Simulation summary

## LaYV2O8 (space group I-4m2, #119)
PBEsol results
density: 4.517 g/cm³
mean distance to the nearest neighbour: 1.822 Å
lattice constant a: 7.273 Å
lattice constant c: 6.362 Å
mean distance from Y to its 8 nearest neighbours: 2.384 Å
mean distance from La to its 8 nearest neighbours: 2.459 Å